Simulation summary

| formula | space group | method | volume [Å³ per atom] |
|---|---|---|---|
| Pd3AgO6 | Cmmm | MACE-MPA-0 (machine-learned potential) | 12 |